MS-PBEl gives Cu7Cd (space group Fm-3m) (+1.5% uniaxial strain along [001], other dimensions held) a density of states N(E) averaged over approximately E_F ± 0.2 eV of 0.317 states/eV per atom. DFT-HSE06 predicts that Eu₂H₃Cl (space group P3̄m1, #164) has a net spin moment of 2.33 μ_B/atom. DFT-HSE06 gives CsCuBr₃ (space group I4/mmm, #139) (remark: doubtful: it includes the strain energy of another functional's geometry) a ΔH_f of -1.07 eV/atom. DFT-HSE06 gives Rb₂AuCuTe₂ (space group C2/m, #12) a calculated electronic band gap of 2.28 eV. r²SCAN+D4 gives C₂₀H₁₆Br₂ (space group P1̄, #2) (external pressure of 1.5 GPa) a CBM effective mass of 1.35 m0. DFT-PBEsol predicts that Ta₃Ag₂ (space group I4/mmm, #139) has a lowest ω_opt(Γ) (< 0 if imaginary) of 101.1 cm⁻¹. PET-MAD-S 1.6 (machine-learned potential) predicts that CaPt₂AlGa (space group P4/nmm, #129) has a lowest ω_opt(Γ) (< 0 if imaginary) of 47.76 cm⁻¹. DFT-r2SCAN gives SrHg2Ga2 (space group P4/nmm) (+1% biaxial strain in the (110) plane) a lattice parameter along the a axis of 4.568 Å, a lattice parameter c of 11.55 Å, a density of 8.658 g/cc, an average distance from each atom to its closest neighbor of 2.860 Å, a minimum distance from Ga to its nearest neighbors of 2.656 Å and a distance from Ga to its farthest first-shell neighbor of 2.773 Å. DFT-HSE06 predicts that BaHfSb₂O₈ (space group C2/m, #12) (under biaxial strain of +0.75% in the (001) plane) has a calculated electronic band gap of 4.30 eV. WC gives TaCo4Ge5 (space group P4/mmm) a density of states N(E) averaged over approximately E_F ± 0.2 eV of 0.786 states/eV per atom, an electron spin polarization in an energy window around E_F of -44.35 % and a largest local magnetic moment (spin contribution) of 0.717 μ_B. vdW-DF-cx predicts that Cs₂TiF₂Br₄ (space group C2/m, #12) has a calculated minimum direct band gap of 1.507 eV. PET-OMat-S (machine-learned potential) gives Pd₆In (space group R3̄, #148) a ΔH_f of -0.15 eV/atom.